ordered Sn$_{0.5}$Ge$_{0.5}$Pb$_3$ (No. 111) (-0.75% (001) biaxial strain) was studied in PBEsol, where its density of states within about 0.2 eV of the Fermi level equals 0.253 states/eV per atom.
wurtzite AlP (P63mc) was studied in WC, where its elastic constant C33 equals 172.6 GPa and its elastic constant C44 equals 35.97 GPa.
Within PBE, ordered W$_{0.4}$Mo$_{0.6}$N (No. 187) (+2.4% uniaxial deformation along [0001]) is found to have a uniaxial stress, positive in tension of 13.35 GPa.
Within LDA, BN (No. 42) (uniaxially strained by -3% along [010], zero transverse strain) is found to have a mean electron mass of 0.45 m_e.
AlGa$_2$As$_2$Sb (No. 44) (-2.25% uniaxial deformation along [100]) was studied in PBEsol, where its calculated smallest direct gap equals 0.295 eV.
Within PBE, ordered Ga$_{0.5}$Al$_{0.5}$N (No. 31) (-0.8% (001) biaxial strain) is found to have a hole mass (harmonic mean over directions) of 0.605 m_e, an energy relative to the unstrained cell of 1.990 meV/atom and a mean in-plane stress, positive in tension of -3.510 GPa.
Within MACE-MPA-0 (machine-learned potential), AlNi$_6$Mn (No. 123) is found to have a volume of 11.4 Å³/atom.
Within r²SCAN, Hf$_3$WO$_8$ (No. 10) is found to have a mean distance from the Hf site to its 6 nearest neighbours of 2.074 Å.
Zr$_2$LaNaO$_6$ (No. 121) was studied in PBE (remark: doubtful), where its mean electron mass equals 1.34 m_e.
ordered GaP$_{0.2}$As$_{0.8}$ (No. 160) (+1.5% (0001) biaxial strain) was studied in PBEsol, where its volume equals 22.7 Å³/atom.
InGaSe2 (P-6m2) was studied in PBE+D4, where its energy of formation equals -0.51 eV/atom.
Within PET-OMat-S (machine-learned potential), CrTiNbN3 (P3m1) (-2% biaxial strain in the (0001) plane) is found to have a volume of 9.6 Å³/atom.